| Compound | Case | Method | Remark | Gain of s electrons in the atom's sphere (relative to the same atom without the defect) |
|---|---|---|---|---|
| a-InGaZnO4 at a low density of 5.53 g/cm³ | Ga atom (with a share of the trapped electrons; neighbours O at 1.88, 1.92 and 1.95 Å; nearest metal Zn at 2.44 Å; 4.25 Å from the defect) at an O vacancy holding one H (charge -1; as H on metal; the missing O was bonded to 2 In and 1 Zn; nearest metals In at 2.0 Å, In at 2.1 Å, Zn at 2.7 Å, Zn at 3.5 Å and In at 3.6 Å) | r²SCAN | a learned potential made the glass; it may ionize in a larger cell; metals trap two of the electrons, and in HSE06 such forms are almost never as stable as charge +1 | 0.13 |